Fe3RhO6 (Ia-3) was studied in r2SCAN+U, where its magnetisation with spins free to turn equals 0.00 T and its lead of the lowest order, collinear or not, over parallel spins equals 111 meV per magnetic atom.
Within r2SCAN+rVV10, PtMoO5 (P-1) is found to have a formation energy of -1.46 eV/atom.
Ba3MoS6 (Cm) was studied in r²SCAN, where its formation energy equals -1.69 eV/atom.
Ta2MoFe6 (P6_3/mmc) was studied in r²SCAN, where its shear modulus equals 112 GPa and its Young's modulus equals 282 GPa.
Within r2SCAN+rVV10, Sn2NbSiS6 (P2_1) is found to have a largest atomic moment of 0.34 μB, a magnetisation of 0.00 T, a size of the spin polarisation at Fermi level of 0.00 % and a lead of parallel spins over the best other order of -19 meV per magnetic atom.
Within r2SCAN+DMFT at 600 K with a fixed double counting, paramagnetic, Sc8Ti10N21 (Cm) (double counting: fixed, bands: r2scan, kelvin: 600) is found to have a paramagnet's gap by DMFT of 0.0 eV, a mass enhancement by DMFT of 1.07, an electronic heat capacity coefficient γ by DMFT, per formula unit of 8.5 mJ/(mol K²), a paramagnet's largest lasting local moment along one axis by DMFT of 0.05 μB and a largest instantaneous local moment along one axis by DMFT of 1.35 μB.
MgZrSe3 (Fddd) was studied in r2SCAN+rVV10, where its formation energy equals -1.49 eV/atom.
Within r²SCAN, Ga3Ge2 (R-3m) is found to have a density of 5.50 g/cm³, an energy above competing phases of 48 meV/atom, a cohesive energy of 3.21 eV/atom and a states at Fermi level of 0.15 per eV per atom.
PdTi3O8 (Pmmm) was studied in HSE06, where its computed band gap equals 1.07 eV.
The (14-50) surface of Cs12BaI14 (R-3) was studied in r²SCAN, where its ionization potential equals 5.28 eV.
Within r²SCAN, ScIrB2 (Pnma) (spin-paired calculation) is found to have a density of 9.47 g/cm³, a cohesive energy of 6.76 eV/atom and a states at Fermi level of 0.116 per eV per atom.
Within r2SCAN+rVV10, CoGaSe3 (C2/m) is found to have a density of 6.18 g/cm³, an energy above competing phases of 105 meV/atom, a cohesive energy of 3.64 eV/atom and a states at Fermi level of 0.15 per eV per atom.